{"compound": "cubic copper", "space_group": "Fm-3m", "system": "substitutional W-F pair (both on Cu sites), 108-atom host supercell", "method": "PBEsol on rescaled r²SCAN geometries", "remark": "not checked against measurements; only an order of magnitude, with no vibrational entropy", "log10 of the equilibrium pairing constant (the pairs' concentration over the product of the lone atoms', all per host atom, in dilute solution at 100 °C)": 2.4, "log10 of the equilibrium pairing constant (the pairs' concentration over the product of the lone atoms', all per host atom, in dilute solution at 400 °C)": 1.3}